According to DFT-HSE06, a phosphorus–manganese defect pair (P(N)–Mn(Ga)) in wurtzite gallium(III) nitride (#186) (charge +1, spin 3/2, about Cs symmetry, nucleus: Mn with 3 N at 1.88 to 1.89 Å and 1 P at 2.21 Å, part of the defect and with the most spin) (remark: transition-metal guests' couplings missed their lab check; the orbital term is left out, and may be large) has a ⁵⁵Mn Fermi contact parameter of -67.4 MHz and a ⁵⁵Mn anisotropic hyperfine coupling b (A∥ = a + 2b) of -8.86 MHz.